Computed values

Q: What does TASK give for RhBr3 (space group #12)?
A: The computed smallest valence-to-conduction band gap at the same k-point is 1.796 eV.

Q: What does HISS give for ZnSnPSb (space group #9)?
A: The computed smallest valence-to-conduction band gap at the same k-point is 1.208 eV.